According to r2SCAN+rVV10, amorphous Ga29In29Si29Zn13 oxide (remark: a learned potential made the glass; this method failed its lab check; its conductivities tend to be low) has an Allen–Feldman κ at 100 K of 0.401 W/m-K, an Allen–Feldman κ at 150 K of 0.520 W/m-K, an Allen–Feldman κ at 200 K of 0.597 W/m-K, an Allen–Feldman κ at 250 K of 0.649 W/m-K, an Allen–Feldman κ at 400 K of 0.735 W/m-K and an Allen–Feldman κ at 500 K of 0.763 W/m-K. According to r2SCAN+rVV10, amorphous SiMgLaKOx (Si:Mg:La:K = 54:29:11:6) (remark: a learned potential made the glass; this method failed its lab check; its conductivities tend to be low) has an Allen–Feldman κ at 100 K of 0.401 W/m-K, an Allen–Feldman κ at 150 K of 0.555 W/m-K, an Allen–Feldman κ at 200 K of 0.661 W/m-K, an Allen–Feldman κ at 250 K of 0.736 W/m-K, an Allen–Feldman κ at 400 K of 0.863 W/m-K and an Allen–Feldman κ at 500 K of 0.907 W/m-K. According to r2SCAN+rVV10, amorphous Hf61Ta17Zr17Pb5 oxide (remark: a learned potential made the glass; this method failed its lab check; its conductivities tend to be low) has an Allen–Feldman κ at 600 K of 0.916 W/m-K. According to r2SCAN+rVV10, amorphous Sn71Ga16Mg13 oxide (remark: a learned potential made the glass; this method failed its lab check; its conductivities tend to be low) has an Allen–Feldman κ at 100 K of 0.437 W/m-K, an Allen–Feldman κ at 150 K of 0.595 W/m-K, an Allen–Feldman κ at 200 K of 0.705 W/m-K, an Allen–Feldman κ at 250 K of 0.783 W/m-K, an Allen–Feldman κ at 400 K of 0.905 W/m-K and an Allen–Feldman κ at 500 K of 0.942 W/m-K. At the r2SCAN+rVV10 level, amorphous Hf78Si22 oxynitride with 50% N (remark: a learned potential made the glass; this method failed its lab check; its conductivities tend to be low) shows an Allen–Feldman κ at 600 K of 0.859 W/m-K. At the r2SCAN+rVV10 level, amorphous Sn46Ga34In20 oxide (remark: a learned potential made the glass; this method failed its lab check; its conductivities tend to be low) shows an Allen–Feldman κ at 600 K of 0.938 W/m-K. According to r2SCAN+rVV10, amorphous SiS (atomic ratio Si:S = 50:50) (remark: a learned potential made the glass; this method failed its lab check; its conductivities tend to be low) has an Allen–Feldman κ at 600 K of 0.357 W/m-K. According to r2SCAN+rVV10, amorphous B45Si32N23 at 2.459 g/cm³ (remark: a learned potential made the glass; the alloy has partly unmixed; this method failed its lab check; its conductivities tend to be low) has an Allen–Feldman κ at 100 K of 0.412 W/m-K, an Allen–Feldman κ at 150 K of 0.625 W/m-K, an Allen–Feldman κ at 200 K of 0.783 W/m-K, an Allen–Feldman κ at 250 K of 0.896 W/m-K, an Allen–Feldman κ at 400 K of 1.08 W/m-K and an Allen–Feldman κ at 500 K of 1.15 W/m-K. At the r2SCAN+rVV10 level, amorphous ZrSiAlOx (Zr:Si:Al = 72:21:7) (remark: a learned potential made the glass; this method failed its lab check; its conductivities tend to be low) shows an Allen–Feldman κ at 600 K of 1.13 W/m-K. At the r2SCAN+rVV10 level, amorphous Zn67In20Ga13 oxide (remark: a learned potential made the glass; this method failed its lab check; its conductivities tend to be low) shows an Allen–Feldman κ at 600 K of 0.853 W/m-K. According to r2SCAN+rVV10, amorphous B60C17N15H8 at 2.468 g/cm³ (remark: a learned potential made the glass; this method failed its lab check; its conductivities tend to be low) has an Allen–Feldman κ at 100 K of 0.461 W/m-K, an Allen–Feldman κ at 150 K of 0.832 W/m-K, an Allen–Feldman κ at 200 K of 1.18 W/m-K, an Allen–Feldman κ at 250 K of 1.47 W/m-K, an Allen–Feldman κ at 400 K of 2.05 W/m-K and an Allen–Feldman κ at 500 K of 2.27 W/m-K. According to r2SCAN+rVV10, amorphous (In0.64Ga0.36)2O3 (remark: a learned potential made the glass; this method failed its lab check; its conductivities tend to be low) has an Allen–Feldman κ at 100 K of 0.454 W/m-K, an Allen–Feldman κ at 150 K of 0.596 W/m-K, an Allen–Feldman κ at 200 K of 0.693 W/m-K, an Allen–Feldman κ at 250 K of 0.760 W/m-K, an Allen–Feldman κ at 400 K of 0.862 W/m-K and an Allen–Feldman κ at 500 K of 0.892 W/m-K. At the r2SCAN+rVV10 level, amorphous In35Zn25Ge21Sn19 oxide (remark: a learned potential made the glass; this method failed its lab check; its conductivities tend to be low) shows an Allen–Feldman κ at 600 K of 0.819 W/m-K. According to r2SCAN+rVV10, amorphous ZrTiBiOx (Zr:Ti:Bi = 50:36:14) (remark: a learned potential made the glass; this method failed its lab check; its conductivities tend to be low) has an Allen–Feldman κ at 600 K of 1.12 W/m-K. According to r2SCAN+rVV10, amorphous Si-Al-O-N (cation ratio Si:Al = 73:27, N/(N+O) = 0.73) (remark: a learned potential made the glass; this method failed its lab check; its conductivities tend to be low) has an Allen–Feldman κ at 600 K of 1.75 W/m-K. At the r2SCAN+rVV10 level, amorphous Ge–Sb–Te (35 at.% Ge, 32 at.% Sb and 33 at.% Te) (remark: a learned potential made the glass; this method failed its lab check; its conductivities tend to be low) shows an Allen–Feldman κ at 600 K of 0.166 W/m-K. At the r2SCAN+rVV10 level, amorphous Ag–Ge–Te–S (15 at.% Ag, 9 at.% Ge, 56 at.% Te and 20 at.% S) (remark: a learned potential made the glass; this method failed its lab check; its conductivities tend to be low) shows an Allen–Feldman κ at 600 K of 0.153 W/m-K. According to r2SCAN+rVV10, amorphous Si63Mg37 oxynitride with 30% N (remark: a learned potential made the glass; this method failed its lab check; its conductivities tend to be low) has an Allen–Feldman κ at 100 K of 0.483 W/m-K, an Allen–Feldman κ at 150 K of 0.725 W/m-K, an Allen–Feldman κ at 200 K of 0.897 W/m-K, an Allen–Feldman κ at 250 K of 1.02 W/m-K, an Allen–Feldman κ at 400 K of 1.23 W/m-K and an Allen–Feldman κ at 500 K of 1.30 W/m-K. At the r2SCAN+rVV10 level, amorphous Hf-La-O-N (cation ratio Hf:La = 56:44, N/(N+O) = 0.24) (remark: a learned potential made the glass; this method failed its lab check; its conductivities tend to be low) shows an Allen–Feldman κ at 600 K of 0.851 W/m-K. According to r2SCAN+rVV10, amorphous Hf-Lu-O-N (cation ratio Hf:Lu = 87:13, N/(N+O) = 0.31) (remark: a learned potential made the glass; this method failed its lab check; its conductivities tend to be low) has an Allen–Feldman κ at 600 K of 0.943 W/m-K. According to r2SCAN+rVV10, amorphous Al89Si11 oxynitride with 50% N (remark: a learned potential made the glass; this method failed its lab check; its conductivities tend to be low) has an Allen–Feldman κ at 100 K of 0.552 W/m-K, an Allen–Feldman κ at 150 K of 0.899 W/m-K, an Allen–Feldman κ at 200 K of 1.17 W/m-K, an Allen–Feldman κ at 250 K of 1.37 W/m-K, an Allen–Feldman κ at 400 K of 1.70 W/m-K and an Allen–Feldman κ at 500 K of 1.81 W/m-K. According to r2SCAN+rVV10, amorphous Ge2Sb2Se5 (remark: a learned potential made the glass; this method failed its lab check; its conductivities tend to be low) has an Allen–Feldman κ at 100 K of 0.148 W/m-K, an Allen–Feldman κ at 150 K of 0.157 W/m-K, an Allen–Feldman κ at 200 K of 0.161 W/m-K, an Allen–Feldman κ at 250 K of 0.163 W/m-K, an Allen–Feldman κ at 400 K of 0.166 W/m-K and an Allen–Feldman κ at 500 K of 0.166 W/m-K. According to r2SCAN+rVV10, amorphous HfSiSrZrOx (Hf:Si:Sr:Zr = 54:24:11:11) (remark: a learned potential made the glass; this method failed its lab check; its conductivities tend to be low) has an Allen–Feldman κ at 100 K of 0.357 W/m-K, an Allen–Feldman κ at 150 K of 0.479 W/m-K, an Allen–Feldman κ at 200 K of 0.569 W/m-K, an Allen–Feldman κ at 250 K of 0.634 W/m-K, an Allen–Feldman κ at 400 K of 0.743 W/m-K and an Allen–Feldman κ at 500 K of 0.778 W/m-K. According to r2SCAN+rVV10, amorphous Si0.577C0.282N0.141:H (22 at.% H, density 2.372 g/cm³) (remark: a learned potential made the glass; this method failed its lab check; its conductivities tend to be low) has an Allen–Feldman κ at 600 K of 0.997 W/m-K. At the r2SCAN+rVV10 level, amorphous GaInSnZnOx (Ga:In:Sn:Zn = 45:36:11:8) (remark: a learned potential made the glass; this method failed its lab check; its conductivities tend to be low) shows an Allen–Feldman κ at 600 K of 0.907 W/m-K. According to r2SCAN+rVV10, amorphous Si–Se (48 at.% Si and 52 at.% Se) (remark: a learned potential made the glass; this method failed its lab check; its conductivities tend to be low) has an Allen–Feldman κ at 100 K of 0.155 W/m-K, an Allen–Feldman κ at 150 K of 0.176 W/m-K, an Allen–Feldman κ at 200 K of 0.188 W/m-K, an Allen–Feldman κ at 250 K of 0.196 W/m-K, an Allen–Feldman κ at 400 K of 0.206 W/m-K and an Allen–Feldman κ at 500 K of 0.209 W/m-K. According to r2SCAN+rVV10, amorphous TaLaOx (Ta:La = 57:43) (remark: a learned potential made the glass; this method failed its lab check; its conductivities tend to be low) has an Allen–Feldman κ at 100 K of 0.368 W/m-K, an Allen–Feldman κ at 150 K of 0.481 W/m-K, an Allen–Feldman κ at 200 K of 0.563 W/m-K, an Allen–Feldman κ at 250 K of 0.622 W/m-K, an Allen–Feldman κ at 400 K of 0.719 W/m-K and an Allen–Feldman κ at 500 K of 0.750 W/m-K. At the r2SCAN+rVV10 level, amorphous Al76Zr19Ti5 oxide (remark: a learned potential made the glass; this method failed its lab check; its conductivities tend to be low) shows an Allen–Feldman κ at 100 K of 0.507 W/m-K, an Allen–Feldman κ at 150 K of 0.790 W/m-K, an Allen–Feldman κ at 200 K of 1.01 W/m-K, an Allen–Feldman κ at 250 K of 1.17 W/m-K, an Allen–Feldman κ at 400 K of 1.45 W/m-K and an Allen–Feldman κ at 500 K of 1.54 W/m-K. According to r2SCAN+rVV10, amorphous TaTiNbOx (Ta:Ti:Nb = 50:42:8) (remark: a learned potential made the glass; this method failed its lab check; its conductivities tend to be low) has an Allen–Feldman κ at 600 K of 0.944 W/m-K. According to r2SCAN+rVV10, amorphous InGaSnZnOx (In:Ga:Sn:Zn = 72:12:9:7) (remark: a learned potential made the glass; this method failed its lab check; its conductivities tend to be low) has an Allen–Feldman κ at 100 K of 0.443 W/m-K, an Allen–Feldman κ at 150 K of 0.576 W/m-K, an Allen–Feldman κ at 200 K of 0.667 W/m-K, an Allen–Feldman κ at 250 K of 0.728 W/m-K, an Allen–Feldman κ at 400 K of 0.821 W/m-K and an Allen–Feldman κ at 500 K of 0.848 W/m-K. At the r2SCAN+rVV10 level, amorphous As–Te–Se (13 at.% As, 63 at.% Te and 24 at.% Se) (remark: a learned potential made the glass; this method failed its lab check; its conductivities tend to be low) shows an Allen–Feldman κ at 100 K of 0.129 W/m-K, an Allen–Feldman κ at 150 K of 0.133 W/m-K, an Allen–Feldman κ at 200 K of 0.135 W/m-K, an Allen–Feldman κ at 250 K of 0.136 W/m-K, an Allen–Feldman κ at 400 K of 0.137 W/m-K and an Allen–Feldman κ at 500 K of 0.137 W/m-K. According to r2SCAN+rVV10, amorphous HfScLaOx (Hf:Sc:La = 54:25:21) (remark: a learned potential made the glass; this method failed its lab check; its conductivities tend to be low) has an Allen–Feldman κ at 100 K of 0.412 W/m-K, an Allen–Feldman κ at 150 K of 0.568 W/m-K, an Allen–Feldman κ at 200 K of 0.683 W/m-K, an Allen–Feldman κ at 250 K of 0.764 W/m-K, an Allen–Feldman κ at 400 K of 0.889 W/m-K and an Allen–Feldman κ at 500 K of 0.926 W/m-K.